Simulation summary

- Bi₃Se₄ (R3̄m), (0001) biaxial strain, ε = -1%: mBEEF theoretical energy band gap 0.00 eV
- SrPbZn₂O₂S₂ (P3m1), ε_[112̄0] = +2.4%, uniaxial: DD-r²SCANH theoretical energy band gap 3.68 eV
- MnFe₃ (Pmma), ε_[100] = +3%, uniaxial: DFT-HSE06 theoretical energy band gap 0.00 eV
- AgMnInTe₃ (Cm), moments aligned in the same direction: DFT-r2SCAN theoretical energy band gap 0.45 eV
- Mn₂Fe₃AlS₈ (R3̄m): r²SCAN+rVV10 theoretical energy band gap 0.00 eV
- WNb (R3̄m): vdW-DF-cx theoretical energy band gap 0.00 eV
- Cd8Te3Se5 (Cm): GW (G0W0@r²SCAN) (remark: doubtful) theoretical energy band gap 1.19 eV
- Fe₅SbAs₃ (Imm2), +6.75% shear deformation between [001] and [100]: PBEsol+DMFT theoretical energy band gap 0.00 eV
- LaHAt2 (R3m): vdW-DF2 theoretical energy band gap 2.48 eV
- CrV₂CN₂ (Fmmm): rev-vdW-DF2 theoretical energy band gap 0.00 eV
- TaPt5 (P-62m), on the lattice of TaAu5: DFT-PBEsol theoretical energy band gap 0.00 eV
- chalcopyrite cadmium tin diphosphide (I4̄2d), (100) biaxial strain, ε = -2%: DFT-r2SCAN theoretical energy band gap 0.83 eV [experimental value: unstrained CdSnP2 (chalcopyrite, I-42d): band gap = 1.17 eV (298 K, direct)]